First-principles data

Re + Os system (two neutral atoms in free space), lowest-energy state found, with respect to the isolated atoms; scalar-relativistic LDA (remark: not checked against measurements); interaction energy (0.45 Å apart) 7488.0 eV; interaction energy (0.5 Å apart) 5262.5 eV; interaction energy (0.6 Å apart) 2650.8 eV; interaction energy (0.7 Å apart) 1439.7 eV; interaction energy (0.8 Å apart) 815.7 eV; interaction energy (0.9 Å apart) 473.6 eV